DFT results

With optPBE-vdW, we obtain for neutral Te_{Ti} (site 1 of 2) in Ti3NTe (space group Cmcm) (30-atom cell, from the pure elements) (remark: doubtful: it includes the strain energy of another functional's geometry) a defect formation energy of 5.05 eV. Calculations on a neutral Si-on-Li antisite in Li2IrSi3 (space group P63/mmc) (36-atom cell, from the pure elements) with r2SCAN yield a defect formation energy of 2.05 eV.